Simulation summary

| crystal | space group | system | theory | remark | result |
|---|---|---|---|---|---|
| As2S3 (arsenic trisulfide) | - | sheet | revTPSS | - | harmonic average of the effective mass of holes over crystal directions 0.625 m0 |
| alpha-titanium nitride iodide | Pmmn | - | PET-OMat-S (machine-learned potential) | doubtful: it includes the strain energy of another functional's geometry | heat of formation -1.24 eV atom⁻¹ |